Q: What does RPBE on rescaled rev-vdW-DF2 geometries give for a single Zn_Si defect in the first atomic layer of Ni/Si-terminated NiSi(111) (axes b < a < c) (remark: the same calculation in rev-vdW-DF2 missed its lab check on pure metals)?
A: The substitution energy of Zn for Si relative to bulk Zn and bulk Si is 0.13 eV and the segregation energy E_seg with respect to the same type of site at a depth of 4.9 Å (negative if this site is favoured) is -0.50 eV.

Task: estimate the PBEsol result for the coincidence interface of tetragonal MoSi2(110) with N-terminated wurtzite AlN(000-1) (matched at 4:9 surface cells, rotated by 0.1°, AlN strained by -2.8% and -3.1%) (remark: the same calculation in r2SCAN missed its lab check; an idealized interface; a lower structure may exist).
Answer: thermodynamic work of adhesion 4.37 J/m2 and work of separation along the original interface plane, each face keeping its interfacial atoms 5.43 J/m2

Task: estimate the HSE06 ΔSCF on r2SCAN geometries result for a pair made of fluorine on the oxygen site and a vacant oxygen site in low quartz (SiO₂) (charge +1, atom: Si with 2 O at 1.59 to 1.60 Å, 1 F at 1.83 Å and 1 Si at 2.43 Å, 1.1 Å from the defect) (remark: such values missed their lab check; the frozen core may make Si's shifts 10 to 20% too large).
Answer: Si 2p XPS chemical shift relative to the defect-free host 1.51 eV

Task: estimate the r2SCAN+rVV10 result for 1T-HfS₂ monolayer, free-standing, with adjacent upper-face and lower-face S vacancies at minimum separation and one Mo atom (where it lands) (remark: this method missed its lab check).
Answer: normal distance to the central plane of the 2D layer 1.60 Å

Task: estimate the optB88-vdW//r2SCAN+rVV10 result for the reaction [C4H9S]* + Ru(EtCp)2 → EtCp* + [C4H9S]Ru(EtCp) (Ru(EtCp)2 = bis(ethylcyclopentadienyl)ruthenium) at a full inhibitor layer of butanethiol (bound by BuSH + OH* → C4H9S* + H2O; 2.7 per nm²) on amorphous TiO₂ surface with an OH density of 4.1 nm⁻² (1.46 nm² cell) (remark: not checked against measurements; from a constrained structure, not a true saddle; one patch of a glass that a learned potential made; the constraint may raise the top; the products lie above the transition state).
Answer: ΔE‡ relative to the separated reactants 0.79 eV

Task: estimate the r2SCAN+rVV10 result for Re_Zr in free-standing monolayer β-ZrNCl (remark: depends on the cell's size; such values missed their lab check).
Answer: (+/0) donor level above the valence band 1.77 eV, (+/0) donor level below the conduction band 0.42 eV, (+1/0) charge transition level relative to the vacuum level -5.18 eV, (0/-) acceptor level above the valence band 2.30 eV, (0/-) acceptor level below the conduction band -0.11 eV and (0/-1) charge transition level relative to the vacuum level -4.64 eV

Q: What does r2SCAN give for an unsupported 1.12-nm-thick nanosheet with (110) faces, made of Mo (space group No. 229) (5 atomic layers, with 7.1 F atoms/nm² adsorbed in an ordered layer on the top face, 300 K, current along [001]) (remark: not checked against measurements)?
A: The width-normalized ballistic conductance is 14.3 G₀/nm, the ballistic electrical conductance divided by cross-section area is 0.996 ×10¹⁵ S/m², the ballistic conductance per unit area relative to bulk is 0.809, the conductivity relative to bulk at the same constant relaxation time is 0.635 and the fraction of the adsorbate-free film's ballistic conductance along the same lattice direction is 0.732.

Q: What does LC-ωPBE-D3(BJ)/SMD//B3LYP-D4 give for Si–Si bond breaking by HF attack on Si(SiH₃)F₂-SiH₃ in water (cluster model for Si) (1 further explicit water, etchant at 1 mol/L, direct path with no adduct) (remark: this method missed its lab check)?
A: The G_rel of the reactant complex (RC) at 25 °C, with the infinitely separated reactants set to zero is 24.9 kJ mol⁻¹, the ΔG_TS vs. isolated reactants (Si–F formation + Si–Si scission + 2 H transfers, T = 25 °C) is 129.1 kJ mol⁻¹ and the ΔG(separated reactants → product complex) at 25 °C is -88.1 kJ mol⁻¹.